{"formula": "Er₃O₂F₅", "sg": "Pnma", "xc": "r2SCAN", "rms displacement of Er along the a axis at 298 K [Å]": 0.060, "root-mean-square displacement of erbium atoms along b at 298 K [Å]": 0.068, "r.m.s. amplitude of thermal vibration of Er along the c-axis at T = 298 K [Å]": 0.063, "rms displacement of O along the a axis at 298 K [Å]": 0.067, "root-mean-square displacement of oxygen atoms along b at 298 K [Å]": 0.072, "r.m.s. amplitude of thermal vibration of O along the c-axis at T = 298 K [Å]": 0.074}
{"formula": "caesium carbonate", "sg": "P2₁/c", "xc": "r2SCAN", "rms displacement of Cs along the a axis at 298 K [Å]": 0.169, "root-mean-square displacement of cesium atoms along b at 298 K [Å]": 0.163, "r.m.s. amplitude of thermal vibration of Cs along the c-axis at T = 298 K [Å]": 0.177, "rms displacement of C along the a axis at 298 K [Å]": 0.148, "root-mean-square displacement of carbon atoms along b at 298 K [Å]": 0.139, "r.m.s. amplitude of thermal vibration of C along the c-axis at T = 298 K [Å]": 0.168}
{"formula": "KAgNpS₃", "sg": "Cmcm", "xc": "r2SCAN", "rms displacement of K along the a axis at 298 K [Å]": 0.151, "root-mean-square displacement of potassium atoms along b at 298 K [Å]": 0.143, "r.m.s. amplitude of thermal vibration of K along the c-axis at T = 298 K [Å]": 0.229, "rms displacement of Ag along the a axis at 298 K [Å]": 0.114, "root-mean-square displacement of silver atoms along b at 298 K [Å]": 0.158, "r.m.s. amplitude of thermal vibration of Ag along the c-axis at T = 298 K [Å]": 0.098}
{"formula": "Rb₂CaH₄", "sg": "I4/mmm", "xc": "r2SCAN", "r.m.s. amplitude of thermal vibration of Rb along the c-axis at T = 298 K [Å]": 0.147, "u_rms of Rb perpendicular to c at 298 K [Å]": 0.163, "r.m.s. amplitude of thermal vibration of Ca along the c-axis at T = 298 K [Å]": 0.127, "u_rms of Ca perpendicular to c at 298 K [Å]": 0.109, "r.m.s. amplitude of thermal vibration of H along the c-axis at T = 298 K [Å]": 0.206, "u_rms of H perpendicular to c at 298 K [Å]": 0.215}
{"formula": "chalcopyrite magnesium germanium arsenide", "xc": "r2SCAN", "r.m.s. amplitude of thermal vibration of Mg along the c-axis at T = 298 K [Å]": 0.126, "u_rms of Mg perpendicular to c at 298 K [Å]": 0.114, "r.m.s. amplitude of thermal vibration of Ge along the c-axis at T = 298 K [Å]": 0.093, "u_rms of Ge perpendicular to c at 298 K [Å]": 0.097, "r.m.s. amplitude of thermal vibration of As along the c-axis at T = 298 K [Å]": 0.105, "u_rms of As perpendicular to c at 298 K [Å]": 0.097}
{"formula": "pilsenite (Bi₄Te₃)", "xc": "r2SCAN+rVV10", "r.m.s. amplitude of thermal vibration of Bi along the c-axis at T = 298 K [Å]": 0.132, "u_rms of Bi perpendicular to c at 298 K [Å]": 0.113, "r.m.s. amplitude of thermal vibration of Te along the c-axis at T = 298 K [Å]": 0.111, "u_rms of Te perpendicular to c at 298 K [Å]": 0.103}
{"formula": "lithium calcium silicate", "sg": "I-42m", "xc": "r2SCAN", "r.m.s. amplitude of thermal vibration of O along the c-axis at T = 298 K [Å]": 0.093, "u_rms of O perpendicular to c at 298 K [Å]": 0.077}
{"formula": "zinc indium selenide", "sg": "I-4", "xc": "r2SCAN+rVV10", "r.m.s. amplitude of thermal vibration of Zn along the c-axis at T = 298 K [Å]": 0.124, "u_rms of Zn perpendicular to c at 298 K [Å]": 0.120, "r.m.s. amplitude of thermal vibration of In along the c-axis at T = 298 K [Å]": 0.111, "u_rms of In perpendicular to c at 298 K [Å]": 0.115, "r.m.s. amplitude of thermal vibration of Se along the c-axis at T = 298 K [Å]": 0.111, "u_rms of Se perpendicular to c at 298 K [Å]": 0.110}